Simulation summary

hexagonal MgB2 by PBEsol -> mass per unit volume 2.68 g/cc, formation energy with respect to competing phases -15 meV/atom, density of states at the Fermi level 0.23 per eV per atom [experiment: density 2.57 g/cm³ (hexagonal, 298 K)]
Li3Mn3Ti2O10 in P-1 by r²SCAN+U -> mass per unit volume 3.95 g/cc, formation energy with respect to competing phases 55 meV/atom